Calculated properties

## AlCl3 adsorbed on the clean Cu(111) surface, molecularly adsorbed at 1.14 per nm²
vdW-DF2 results
shortest adsorbate–surface Al–Cu distance: 2.73 angstrom